According to SOGGA11, Ca substituting for Nb in D022 NbPd3 (space group I4/mmm) (1 in 9) has a density of states within about 0.4 eV of the Fermi energy of 0.502 states/eV per atom.